First-principles data

Ga6As5N (space group P31m) was studied in r²SCAN (remark: doubtful: it includes the strain energy of another functional's geometry), where its mixing energy relative to GaN and GaAs in the P63mc structure equals 88.56 meV per atom.
Ga3AsN2 (space group Cmc21) was studied in MACE-MPA-0+D3(BJ) (machine-learned potential), where its mixing energy relative to GaN and GaAs in the P63mc structure equals 237.0 meV per atom.